DFT results

hybrid DFT (HSE06) gives Zn2SnSiAsP3 (P1) a formation energy of -0.30 eV/atom. r²SCAN+SOC gives NbRu3 (Pmm2) a formation energy of -0.08 eV/atom. MS2 predicts that BaSrCa2Bi2O (I4mm) has a formation energy of -1.60 eV/atom. optPBE-vdW predicts that Sr2NiO3 (Immm) has a formation energy of -2.39 eV/atom. hybrid DFT (HSE06) predicts that LuTaN2O (Pmc21) has a formation energy of -1.98 eV/atom. DFT (r2SCAN) predicts that NaTlSSe (I212121) has a formation energy of -0.70 eV/atom. DFT (PBEsol) predicts that Pt4GaSi (P4/mmm) has a formation energy of -0.65 eV/atom. hybrid DFT (HSE06) predicts that InGaAlP3 (P63mc) (remark: doubtful: it includes the strain energy of another functional's geometry) has a formation energy of -0.49 eV/atom. WC gives WZnAl2 (I-4m2) a formation energy of -0.11 eV/atom. SCAN predicts that PTO (PbTiO3) (P21/m) (remark: doubtful: it includes the strain energy of another functional's geometry) has a formation energy of -2.58 eV/atom. In experiments on PbTiO3 (distorted CaTiO3 type, P4mm), the formation enthalpy is -286.5 kcal/mol, or -2.485 eV/atom (298 K). DFT (r2SCAN) predicts that thorium(IV) nitride (Th3N4) (R-3m) has a formation energy of -1.85 eV/atom. Experimentally, Th3N4 (R-3m) has a formation enthalpy of -309 kcal/mol (298 K). DFT (PBEsol) gives NbTi5C3N3 (P4mm) a formation energy of -1.37 eV/atom. AM05 gives Zr2CdN (Cmcm) (remark: doubtful: it includes the strain energy of another functional's geometry) a formation energy of -1.06 eV/atom. DFT (LDA) gives LaPtPdAu (Pmmm) a formation energy of -0.73 eV/atom. hybrid DFT (HSE06) predicts that CsRbZn2I6 (Cm) has a formation energy of -1.21 eV/atom. DFT (r2SCAN) predicts that Ti3Bi (P63/mmc) has a formation energy of -0.13 eV/atom. SevenNet-0+D3(BJ) (machine-learned potential) predicts that AgInCl3Br (P1) has a formation energy of -0.96 eV/atom. DFT (PBEsol) predicts that Zr2AuAl3 (R-3m) has a formation energy of -0.65 eV/atom. SCAN+rVV10 gives Ba2SrWO6 (C2/m) a formation energy of -3.08 eV/atom. PET-OMAD-S (machine-learned potential) gives Y2In2BN5 (R-3m) a formation energy of -0.30 eV/atom. optB88-vdW predicts that Cu2IrZn (P4/mmm) (remark: doubtful: it includes the strain energy of another functional's geometry) has a formation energy of -0.10 eV/atom. MS-B86bl gives InGa2AlO6 (R-3) (remark: doubtful: the cell isn't fully relaxed) a formation energy of -1.88 eV/atom. rSCAN gives Be4Te3O (P-43m) (remark: doubtful: it includes the strain energy of another functional's geometry) a formation energy of -0.67 eV/atom. hybrid DFT (HSE06) predicts that RhCu (Amm2) has a formation energy of 0.09 eV/atom.